Calculated properties

Q: What does LDA give for LaCo2B2 (I4/mmm) (-3% biaxial strain in the (001) plane)?
A: The density of electronic states g(E) within roughly 0.2 eV on either side of the Fermi level is 0.463 states/eV per atom, the strain energy is 24.43 meV/atom and the average in-plane stress (σxx + σyy)/2 (tensile > 0) is -9.992 GPa.

Q: What does PBEsol give for cubic nickel germanide (NiGe) (P213, cubic)?
A: The G_VRH is 39.00 GPa, the isotropic Young's modulus in the Voigt–Reuss–Hill (VRH) scheme is 108.0 GPa, the elastic modulus C11 is 196.8 GPa, the elastic modulus C12 is 135.6 GPa, the elastic modulus C44 is 45.88 GPa and the Poisson's ratio (Hill) is 0.385.

Q: What does HSE06 give for tetragonal ordered MnIn0.5Al0.5 (P4/mmm, tetragonal) (remark: doubtful)?
A: The elastic modulus C44 is 22.63 GPa, the Poisson's ratio (Hill) is 0.295, the longitudinal sound speed in the polycrystalline material is 4.204 km s⁻¹, the vt (polycrystal) is 2.267 km s⁻¹ and the θD from the mean sound velocity is 287.3 K.

Task: estimate the MACE-MPA-0 (machine-learned potential) result for monoclinic H2 In2 O2 S1 Se1 (Pm, monoclinic).
Answer: bulk elastic modulus 39 GPa

Q: What does PBEsol give for gamma-Ge3N4 (Fd-3m) (at 5 GPa)?
A: The calculated lowest direct bandgap is 2.208 eV.

Task: estimate the r²SCAN result for Ag2CdGeS4 (I-42m) (-1% uniaxial strain along [100]).
Answer: strain energy 0.200 meV/atom and applied uniaxial stress (σ > 0 for tension) -0.276 GPa

Task: estimate the SCAN+rVV10 result for tetragonal barium aluminum tantalate (Ba2AlTaO6) (P4/mmm, tetragonal).
Answer: volume per atom 12.7 Å^3/atom

Q: What does PET-OMat-S (machine-learned potential) give for tetragonal Au1 C1 Mn1 Sc2 (P4/mmm, tetragonal) (external pressure of 4 GPa) (remark: not the ground state)?
A: The volume per atom is 15.0 Å^3/atom.

Q: What does PBEsol give for orthorhombic Br1 Cl3 Cs2 I2 Sn1 (Fmm2, orthorhombic) (+1% (100) biaxial strain) (remark: doubtful)?
A: The average high-frequency dielectric constant is 3.772 and the static refractive index n(0) averaged over directions is 1.942.

Q: What does MACE-MPA-0 (machine-learned potential) give for hexagonal Ge1 La1 Si1 (P6/mmm, hexagonal)?
A: The wavenumber of the lowest-lying optical phonon at the Brillouin zone centre (negative if imaginary) is 33.78 cm-1.

Q: What does TM give for cubic K2 Nb1 O6 Ru1 (Fm-3m, cubic)?
A: The ΔHf is -1.95 eV/atom.

Task: estimate the PBEsol result for orthorhombic Mg2 S1 Se2 Zn1 (Imm2, orthorhombic).
Answer: ΔHf -1.07 eV/atom

Q: What does r²SCAN give for tetragonal Cr1 Cu2 S4 (P-42m, tetragonal)?
A: The calculated lowest direct bandgap is 0.551 eV.

Task: estimate the HSE06 result for Ta3CuZn2 (P4/mmm).
Answer: density of electronic states g(E) within roughly 0.2 eV on either side of the Fermi level 0.431 states/eV per atom, G_VRH 82.87 GPa, isotropic Young's modulus in the Voigt–Reuss–Hill (VRH) scheme 213.7 GPa, elastic modulus C11 303.9 GPa, elastic modulus C12 102.5 GPa and elastic modulus C13 120.7 GPa

Task: estimate the LDA result for InI (Cmme).
Answer: density of electronic states g(E) within roughly 0.2 eV on either side of the Fermi level 0.723 states/eV per atom and average Fermi velocity 3.447 10⁵ m/s

Task: estimate the vdW-DF-cx result for Cu2ZnSiS2Te2 (C2) (-1.5% biaxial strain in the (001) plane).
Answer: calculated lowest direct bandgap 0.802 eV

Task: estimate the MACE-MPA-0 (machine-learned potential) result for tetragonal Ag1 Al6 Cu1 (P4/mmm, tetragonal).
Answer: ΔHf 0.01 eV/atom

Q: What does PBEsol give for monoclinic Cd3 Pb1 Se4 (Cm, monoclinic)?
A: The static relative permittivity is 16.4.

Q: What does LDA give for orthorhombic diniobium carbide (Nb2C) (Pnnm, orthorhombic) (remark: doubtful: it includes the strain energy of another functional's geometry)?
A: The ΔHf is -0.54 eV/atom.
Measurements on Nb2C (phase not stated) find a formation enthalpy of -45.4 kcal/mol (298 K).

Task: estimate the SevenNet-0 (machine-learned potential) result for BaLaTe2 (R-3m) (+2% biaxial strain in the (0001) plane).
Answer: volume per atom 39.7 Å^3/atom

Q: What does non-SCC DFTB (tight binding) give for orthorhombic tridymite (silica) (C2221, orthorhombic) ([001] axis strained uniaxially by -2%)?
A: The strain energy is 0.712 meV/atom and the applied uniaxial stress (σ > 0 for tension) is -0.884 GPa.

Q: What does r²SCAN give for cubic Ba3 In1 O1 (Pm-3m, cubic) (+2% (001) biaxial strain)?
A: The ρλ figure of merit for c-axis transport is 17.70 10⁻¹⁶ Ω m², the strain energy is 3.993 meV/atom and the average in-plane stress (σxx + σyy)/2 (tensile > 0) is 0.902 GPa.

Q: What does rMS-RPBEl give for trigonal Al5 In1 P4 Sb2 (P3m1, trigonal)?
A: The volume per atom is 24.4 Å^3/atom.

Task: estimate the HSEsol result for tetragonal As2 Ir2 Rb1 (I4/mmm, tetragonal).
Answer: density of electronic states g(E) within roughly 0.4 eV on either side of the Fermi level 0.227 states/eV per atom